Computed values

## ScGe₂SbTe₅ (Cm)
PBEsol results
remark: doubtful
calculated smallest direct gap: 0.526 eV

## LaScCS (R3m), on the lattice of YScCS
HSE12s results
calculated smallest direct gap: 0.780 eV

## AsSeCl (C2/m)
HSE06+D3(BJ) results
calculated smallest direct gap: 1.840 eV
hole mass (harmonic mean over directions): 0.714 m_e

## Na₂AuH₅ (I4mm)
HSE06 results
calculated smallest direct gap: 2.751 eV